Computed values

compound, space group, theory, result
Mg2IrPt2Al, P4mm, r2SCAN meta-GGA, volume 14.8 Å³ per atom
B20 CrSi, -, r2SCAN meta-GGA, largest atomic moment 1.92 μB; magnetisation 0.00 T; size of the spin polarisation at Fermi level 0.0 %; lead of parallel spins over the best other order -20 meV per magnetic atom